Computed values

We ran HISS on Cs2ThI6(0001) surface (space group P-3m1) (13.7 Å slab) (remark: doubtful: it includes the strain energy of another functional's geometry) and found that its specific surface energy is 0.02 J/m^2.
When TaV2Si6(0 0 1) surface (space group C222) (19.2 Å slab) is calculated with PBEsol, the specific surface energy is 2.43 J/m^2.